Computed values

According to optB88-vdW//r2SCAN+rVV10, the reaction Ru(tmm)(CO)3 → Ru(CO)3* + tmm* (Ru(tmm)(CO)3 = tricarbonyl(trimethylenemethane)ruthenium) at a full inhibitor layer of hexanethiol (bound by HexSH → C6H13S* + ½ H2; 6.1 per nm²) on bare copper(111) (in-plane cell area 1.48 nm²) (remark: not checked against measurements; from a constrained structure, not a true saddle; the inhibitors move aside, over an unknown barrier) has a TS energy relative to separated reactants of 7.84 eV, an activation barrier from the adsorbed state of 8.21 eV and a transition-state energy difference between the inhibited and uninhibited surfaces (inhibited − uninhibited, each at its best site) of 7.95 eV.

According to rev-vdW-DF2//r2SCAN+rVV10, the reaction Hf(NMe2)4 → HfC8H24N4(H)* (in which the surface's O-H bond parts, with what it took from the surface in brackets; Hf(NMe2)4 = tetrakis(dimethylamido)hafnium) at a full inhibitor layer of methoxytrimethylsilane (bound by SiMe3(OMe) + H* → SiC3H9* + CH4O; 2.5 per nm²) on amorphous HfO2 with 6.7 OH/nm² (in-plane cell area 1.19 nm²) (remark: not checked against measurements; an unconfirmed saddle; one patch of a glass that a learned potential made) has a TS energy relative to separated reactants of -0.32 eV, an activation barrier from the adsorbed state of 0.38 eV and a transition-state energy difference between the inhibited and uninhibited surfaces (inhibited − uninhibited, each at its best site) of 1.55 eV.